{"compound": "HCOOH* → COOH* + H* on Rh(211) with 1.7 hfac ligands per nm² preadsorbed", "system": "1.78 nm² cell, hfac: hexafluoroacetylacetonate", "method": "r2SCAN+rVV10//rev-vdW-DF2", "remark": "the same calculation in rev-vdW-DF2 missed its lab check on clean surfaces' barriers; the layer has a lower arrangement that the search missed; the search may have missed a lower arrangement of the layer; the saddle is mainly another motion than the bond's breaking; the slab's lower magnetic state isn't used; the clean surface's cell may differ in width", "transition-state energy relative to that on the clean surface, both referenced to the gas phase [eV]": 0.25}